First-principles data

Q: What does DFT-r2SCAN give for InGa2N3 in Cc?
A: The stiffness matrix element C46 is -36.8 GPa.

Q: What does DFT-r2SCAN give for CaCuAuSi2 in I-4m2?
A: The average Bader volume of Ca is 13.2 Å^3, the average Bader volume of Cu is 14.7 Å^3, the average Bader volume of Au is 23.7 Å^3 and the average Bader volume of Si is 17.8 Å^3.